{"compound": "bulk GaSb (F-43m) in which 1.56% of the gallium sites are occupied by silicon (impurity density 2.7×10²⁰ cm⁻³)", "system": "periodic array of neutral dopants, at the undoped r2SCAN+rVV10 lattice, no spin-orbit coupling", "method": "LAK on r2SCAN geometries", "remark": "not checked against measurements", "Fermi level above the conduction band edge (undoped host with as many electrons in rigid bands) [eV]": 0.349, "density of states at the Fermi level (undoped host with as many electrons in rigid bands) [per eV per cm³]": 2e+21}
{"compound": "hexagonal TiB2", "space_group": "P6/mmm", "system": "Ta diffusion via vacancies, on Ti's site, paired with a vacancy of Ti", "method": "r2SCAN", "remark": "not checked against measurements; may not be converged with the cell's size", "solute-vacancy binding energy (positive if they attract) [eV]": 0.30}
{"compound": "a-ZrO2", "system": "one triplet O2 molecule, at one cell's lowest site, centred 2.09 Å from the nearest atom of the undisturbed glass, closest contact O to O 2.39 Å", "method": "r2SCAN+rVV10", "remark": "not checked against measurements; a learned potential made the glass; bonds of the glass change; the search can miss sites where the gas takes an electron or reacts", "solution energy (from the free gas, negative if bound) [eV]": 0.77, "zero-point correction to the solution energy [eV]": 0.05}
{"compound": "wurtzite GaN", "space_group": "P63mc", "system": "B on Ga's site next to Mn on Ga's site, charge +1, C1 symmetry, local vibrational mode: the highest of 10", "method": "r2SCAN", "remark": "may lie within the host's longitudinal optical band", "harmonic wavenumber [cm-1]": 764, "harmonic wavenumber (¹⁰B in place of ¹¹B at the defect's B) [cm-1]": 781}
{"compound": "Si2H6 adsorbed on the hydroxylated (0001) surface of wurtzite ZnO with 5.6 bridging OH per nm²", "system": "coverage 0.92 per nm², reacted: split into 2 × SiH3 (on O), 1 Si-Si bond opened", "method": "r2SCAN+rVV10", "remark": "not checked against measurements; electrons probably enter the slab's conduction band, so it's sensitive to the cell and method; the slab has an unscreened polarization field; other products may be lower", "reactive adsorption energy from the gas (negative if exothermic) [eV]": -1.74}
{"compound": "the aqueous cleavage of the Si-N bond of Si(NH2)2(OH)-NH2 (a cluster model of silicon nitride) by F⁻", "system": "3 further explicit waters, etchant at 1 mol/L, associative path", "method": "ωB97M-V/C-PCM//B3LYP-D4", "remark": "this method missed its lab check; in ωB97M-V/SMD it lies below a neighboring minimum, so is no barrier from that side", "Gibbs energy of the third transition state relative to the separated reactants (H transfer, 25 °C) [kJ/mol]": 37.8, "Gibbs energy of the fourth transition state relative to the separated reactants (Si-N breaks, 25 °C) [kJ/mol]": 34.3}
{"compound": "amorphous phase of In-Ga-Zn-O with 5:1:3 cation stoichiometry", "system": "O atom (bonded to 2 In and 2 Zn; 3.39 Å from the defect) at an O vacancy holding two H (charge 0; as two H on metals; the missing O was bonded to 2 In, 1 Ga and 1 Zn; nearest metals Zn at 2.1 Å, Ga at 2.1 Å, In at 2.2 Å, In at 2.3 Å and In at 3.4 Å)", "method": "HSE06 on r2SCAN geometries", "remark": "such values missed their lab check; a learned potential made the glass", "quadrupole coupling C_Q of ¹⁷O [MHz]": -2.10}
{"compound": "amorphous phase of In-Ga-Zn-O with 2:1:1 cation stoichiometry", "system": "O atom (bonded to 4 In at 2.14 to 2.38 Å), defect-free, quenched sample 8", "method": "HSE06 on r2SCAN geometries", "remark": "such values missed their lab check; a learned potential made the glass", "quadrupole coupling C_Q of ¹⁷O [MHz]": 2.95}
{"compound": "surface reaction CH2CCHCCH_ads → CH2CCH_ads + CHC_ads on NiAl(100), Al termination", "method": "RPBE//rev-vdW-DF2", "activation barrier from the adsorbed reactant [eV]": 1.52, "energy of the transition state relative to the gas-phase reactant [eV]": -1.84}
{"compound": "Co(CO)2/CoAl(110) adsorption system (Al/Co-terminated, 6.6 CO/nm² preadsorbed)", "system": "0.91 nm² cell", "method": "rev-vdW-DF2", "remark": "this method missed its lab check on clean surfaces; the program warned about an electronic state; the layer rearranges into a higher form than its reference, and a lower one may exist; a ligand is bound by another atom than usual", "change in adsorption energy from the clean surface (positive if weaker) [eV]": 1.12}
{"compound": "gaseous SiMe3(SMe)", "system": "name: (methanethiolato)trimethylsilane", "method": "G0W0@ωB97X-D3(BJ)//ωB97X-D3(BJ)", "remark": "not checked against measurements", "binding energy of occupied level 11 (counted from the highest, with levels of like energy grouped) [eV]": 20.2, "binding energy of occupied level 12 (counted from the highest, with levels of like energy grouped) [eV]": 22.2, "binding energy of occupied level 13 (counted from the highest, with levels of like energy grouped) [eV]": 23.0, "binding energy of occupied level 14 (counted from the highest, with levels of like energy grouped) [eV]": 24.0}
{"compound": "2H-WSe2", "system": "Re–N complex (Re_W–N_Se), 2H polytype, at the measured lattice, charge 0, atom: Re with 1 N at 2.03 Å and 5 Se at 2.51 to 2.53 Å, part of the defect", "method": "r2SCAN", "Bader charge of Re (ground state) [e]": 0.83}
{"compound": "4H-SiC", "space_group": "P63mc", "system": "Al on Si's site next to Sc on Si's site, 4H polytype, charge -1, spin 1/2, on the hexagonal site of Si and the quasi-cubic site of Si, about Cs symmetry, nucleus: Si with 4 C at 1.87 to 1.89 Å, 4.5 Å from the atom with the most spin, mean of 2 alike", "method": "r2SCAN on HSE06 geometries", "net spin on the atom (in its Voronoi cell) [electrons]": 0.009}
{"compound": "Ir(111) (clean surface)", "system": "Ti atom (bonded to 4 O, and to Ir of the surface) of intact adsorbed Ti(OMe)4, coverage 0.98 per nm²", "method": "RPBE ΔSCF on r2SCAN+rVV10 geometries", "remark": "not checked against measurements; less sure for a transition metal in a compound", "core-level Ti 2p3/2 binding-energy shift (relative to Ti bonded to 4 O in gaseous Ti(OMe)4, after adding the adsorbate-free surface's work function) [eV]": -1.62}
{"compound": "film of SiO2 on (001) Si0.75Ge0.25 fully strained to Si", "system": "Ge atom (bonded to 3 Si at 2.41 to 2.53 Å and 1 Ge at 2.43 Å; 3.6 Å from the defect's centre; 6.5 Å into the Si0.75Ge0.25 from the other interface) at a Si vacancy (charge 0; 8.9 Å into the Si0.75Ge0.25 from the interface) in a stack", "method": "PBEsol ΔSCF on HSE06 geometries", "remark": "atoms' shifts narrowly missed their lab check; one small model of the interface; the alloy is an ordered stand-in", "core-level Ge 2p binding-energy shift (relative to the same atom without the defect) [eV]": -0.03, "initial-state part of the Ge 2p shift (relative to the same atom without the defect) [eV]": 0.04, "final-state (screening) part of the Ge 2p shift (relative to the same atom without the defect) [eV]": -0.07}
{"compound": "2H-AlN", "system": "Zr–Mg complex (Zr_Al–Mg_Al), charge +1, spin 1/2, about Cs symmetry, nucleus: N with 4 Al at 1.89 Å, 2.9 Å from the atom with the most spin", "method": "PBEsol on HSE06 geometries", "isotropic ¹⁴N hyperfine coupling a [MHz]": 1.31, "axial ¹⁴N hyperfine coupling b (A∥ = a + 2b) [MHz]": 3.15, "quadrupole coupling eQVzz/h of ¹⁴N [MHz]": 0.36, "net spin on the atom (in its Voronoi cell) [electrons]": 0.060}
{"compound": "Ru(0001) (clean)", "system": "band of the symmetric C-H stretch of CH3 bonded to O (one mode per cell) at the reacting site before the step OMe* → O* + CH3* (earlier: OMe is adsorbed alone), 1.0 nm² cell", "method": "rev-vdW-DF2", "mean length of the stretching bonds [Å]": 1.102}
{"compound": "bilayer of GaSe-type In2SSe (S-In-In-Se from the bottom) sliding from AbbA BaaB to AbbA CbbC stacking", "system": "sites lettered from the bottom, anions in capitals", "method": "LDA", "remark": "not checked against measurements", "lattice constant (fixed at the lone layer's) [Å]": 3.877, "change in the electrostatic potential step (vacuum above minus below) [mV]": 8.5, "switchable 2D polarization (half the magnitude of the change in the vertical dipole per area) [pC/m]": 0.038, "sliding barrier (out of AbbA CbbC stacking) [meV per unit cell]": 21.96, "sliding barrier per area (out of AbbA CbbC stacking) [meV/Å²]": 1.687, "sliding barrier (out of AbbA BaaB stacking) [meV per unit cell]": 17.53}
{"compound": "gas-phase ligand exchange Cu(dmap)2 + AlCl3 → Cu(dmap)Cl + Al(dmap)Cl2", "system": "dmap: 1-dimethylamino-2-propoxide", "method": "PW6B95-D3(BJ)//ωB97X-D3(BJ)", "remark": "not checked against measurements", "activation enthalpy at 298 K (from separated reactants, doublet path) [kJ/mol]": -126.8}
{"compound": "amorphous phase of In-Ga-Zn-O with 2:1:3 cation stoichiometry", "system": "O atom (neighbours Ga at 1.85 Å (which has 4 O), In at 2.03 Å (4 O), In at 2.18 Å (5 O); 2.21 Å from the defect) at an O vacancy (charge +2; the missing O was bonded to 3 In and 1 Ga; nearest metals In at 2.2 Å, In at 2.3 Å, In at 2.5 Å, Ga at 2.6 Å and Ga at 3.1 Å)", "method": "r2SCAN with a full core hole", "remark": "such values missed their lab check; a learned potential made the glass", "shift of the onset of the O K-edge absorption (relative to the same atom without the defect) [eV]": 0.19, "shift of the centroid of the O K-edge absorption (relative to the same atom without the defect) [eV]": -0.04}
{"compound": "OH-covered a-SiO2 with 4.1 OH sites per nm²", "system": "reaction O-H* + O-Si(OH)3* → (O)2Si(OH)2* + H2O (condensation; following O-H* + SiCl4 → O-SiCl3* + HCl and then O-SiCl3* + H2O → O-SiCl2(OH)* + HCl and then O-SiCl2(OH)* + H2O → O-SiCl(OH)2* + HCl and then O-SiCl(OH)2* + H2O → O-Si(OH)3* + HCl; the grafted Si is bonded to one O of the surface), 1.45 nm² cell", "method": "transition-state theory on RPBE//r2SCAN+rVV10", "remark": "not checked against measurements; one patch of a glass that a learned potential made; this method's largest rise lies between other states", "log10 of the rate constant of crossing the barrier in s⁻¹ (100 °C)": -4.0, "log10 of the rate constant of crossing the barrier in s⁻¹ (200 °C)": -0.7, "log10 of the rate constant of crossing the barrier in s⁻¹ (300 °C)": 1.4, "log10 of the rate constant of crossing the barrier in s⁻¹ (400 °C)": 3.0}
{"compound": "amorphous phase of In-Ga-Zn-O with 2:3:1 cation stoichiometry", "system": "11 O atoms (those within 4 Å of the defect) at an O vacancy (charge +2; the missing O was bonded to 1 In and 2 Ga; nearest metals Ga at 2.4 Å, In at 2.5 Å, Ga at 3.4 Å, In at 3.4 Å and Ga at 3.4 Å)", "method": "r2SCAN", "remark": "not checked against measurements; a learned potential made the glass; includes a lasting rearrangement of the glass; without the cell's charged background, about 0.2 eV higher per unit of positive charge", "mean initial-state O 1s binding-energy shift (relative to the same atoms without the defect) [eV]": 0.12}
{"compound": "the first transition state in the aqueous cleavage of the Si-Si bond of SiH(OH)-SiH2 in the ring SiH(OH)(SiH2)5 (a cluster model of amorphous silicon) by HF2⁻", "system": "3 further explicit waters, etchant at 1 mol/L, associative path; at this point: Si-F forms and 2 H transfers", "method": "ωB97M-V/SMD//B3LYP-D4", "Si-Si Wiberg bond order (bond to the leaving group)": 0.96, "intrinsic atomic orbital charge on the central Si [e]": 0.71, "intrinsic atomic orbital charge on the leaving Si [e]": 0.18, "Si-F Wiberg bond order (forming bond)": 0.11}
{"compound": "near-interface dangling-bond defect on a C atom bonded to three Si atoms, in SiO2 on the polar (0001)/(000-1) surfaces of 4H-SiC", "system": "0.8 Å into the 4H-SiC from interface 2, the C face, (000-1), of 4H-SiC against SiO2, total charge 0, reaction: C-H + HF → C-F + H2", "method": "HSE06", "remark": "one path at one site in one model; not checked against measurements", "energy of the initial state relative to the neutral passivated site alone and HF in the gas [eV]": -0.06, "energy of the transition state relative to the neutral passivated site alone and HF in the gas [eV]": 5.17, "energy of the final state relative to the neutral passivated site alone and HF in the gas [eV]": 2.18, "reaction energy from separated reactants to separated products [eV]": 2.06}